Calculated properties

Calculations on N(O) in alpha-quartz silica (lowest-energy structure taken separately for each charge) with DD-r2SCAN (remark: the supercell may bias an open shell's anisotropy; not checked against measurements) yield a rate of change of the formation energy with equibiaxial tensile strain in (001), charge +1, Fermi level at the top of the valence band of -6 meV/%, a minimum ∂E_form/∂ε over orientations, uniaxial tension along [100] with lateral relaxation, charge state +1, Fermi level at E_v of -18 meV/% and a maximum strain derivative of the defect formation energy over orientations, uniaxial tension along [100], charge state +1, Fermi level at the VBM of 9 meV/%.